Computed values

With DFT (PBE), we obtain for the point defect N_O (next to 1 Sb) in Cs2BiSbO4 [C2] (x_N = 25%) a net spin moment of the cell of 1 μB and a largest spin moment on one atom of 0.317 μB. With r2SCAN meta-GGA, we obtain for Y2CoGa8 [Cmmm] a density of states within about 0.4 eV of the Fermi level of 0.294 states/eV per atom.